When RaAgAmTe3 in Cmcm is calculated with r2SCAN+rVV10, the calculated SOC-corrected band gap is 0.00 eV. When C12H7Cl2NO6 in Pc is calculated with r2SCAN+rVV10, the principal EFG component V_zz at the N site is 2.05 ×10²¹ V/m², the EFG asymmetry parameter η at the N site is 0.88, the unsigned quadrupole coupling constant (QCC) of N is 1.01 MHz and the highest NQR transition frequency for N is 0.982 MHz. When ZnZrSc2 in P4/mmm, #123 is calculated with r2SCAN, the ρλ figure of merit along the worst transport axis is 23.5 ×10⁻¹⁶ Ω m². When BaSb in P-6m2, #187 is calculated with r2SCAN+rVV10, the formation energy is -1.2 eV per atom. When CaZr4O9 in C2/m is calculated with r2SCAN, the formation energy is -3.6 eV per atom. We ran r2SCAN+SOC on apatite-type Pb5As3O12Cl and found that its magnitude of the valence-band spin splitting is 0.00 meV, its linear spin-splitting coefficient for holes is 0.00 eV Å, its conduction-band spin splitting is 0.00 meV and its conduction-band spin-splitting coefficient α is 0.00 eV Å. When GaIn8Ca2 in P4/mmm, #123 is calculated with r2SCAN, the N(E_F) is 0.40 per eV per atom. When Cd5AgCl12 in C2/m, #12 is calculated with r2SCAN+rVV10, the nearest-neighbour bond length d(Ag–Cl) is 2.50 Å and the nearest-neighbour bond length d(Cd–Cl) is 2.57 Å.